We ran PBE0 on the potassium silver chromium oxide K3AgCr2O8 in No. 164 and found that its calculated Eg (direct) is 4.364 eV.
In the lab, Cs2Te (Pnma) shows a band gap of 3.2 eV (p-type). When the cesium telluride Cs2Te in No. 194 is calculated with HSE06@PBE, the calculated Eg (direct) is 2.812 eV.
We ran HSE06@PBE on Pb2ZrSnO6 in Cm and found that its calculated Eg (direct) is 3.694 eV.
We ran HSE06@PBE on ordered Mg0.25Cd0.5Zn0.25Te in No. 8 (under +1.5% shear between [100] and [010]) and found that its calculated Eg (direct) is 1.832 eV.